Computed values

Q: What does r2SCAN give for cubic MgHfAu₂ (Fm-3m, cubic)?
A: The Hf–Au nearest-neighbor distance is 2.88 angstrom and the Mg–Au nearest-neighbor distance is 2.88 angstrom.